Computed values

| compound | space group | case | theory | remark | highest phonon wavenumber at q = 0 (without LO–TO splitting) [cm-1] | expt. |
|---|---|---|---|---|---|---|
| Ca4AsBiO | I4mm | - | PET-OMat-S+D3(BJ) (machine-learned potential) | without LO-TO splitting | 380 | - |
| Mn2 O6 Zr1 | P-31m | at 2.5 GPa | HSE06 hybrid DFT | not the ground state; without LO-TO splitting | 792 | - |
| I4 K2 Pb1 | C2/m | - | r2SCAN meta-GGA | without LO-TO splitting | 116 | - |
| rock-salt PbSe | Fm-3m | - | rVV10 | without LO-TO splitting | 41 | zone-centre TO phonon 44 cm⁻¹ (NaCl type, 77 K) |